r2SCAN+rVV10 run on hydrogen-passivated Si(100)-2×1 surface with one hydrogen atom on each dimer atom, etch step (*Si)2(*SiH)SiBr + HF(g) → (*Si)2SiBrF + *SiH2 (HF breaking the Si-Si dimer bond), computational cell spanning 1.18 nm² in the surface plane (remark: not checked against measurements) finished: reactant adsorption energy (negative if bound) = -0.36 eV, E(product) − E(separated reactants) = -1.21 eV
rev-vdW-DF2//r2SCAN+rVV10 run on amorphous SiO2 with 4.1 OH per nm², etch step (*O)3SiF + CHF3(g) → (*O)2SiF2 + *OCHF2 (CHF3 breaking the Si-O back bond), at the Si that starts bonded to F at 1.58, O at 1.60, O at 1.61 and O at 1.63 Å, whose 1.63 Å bond breaks, 1.45 nm² cell (remark: not checked against measurements; one patch of a glass that a learned potential made; one site of one small amorphous model; the reference surface relaxed to a lower form; the surface is metastable, as it has a lower form) finished: reactant adsorption energy (negative if bound) = -0.31 eV, E(product) − E(separated reactants) = -1.36 eV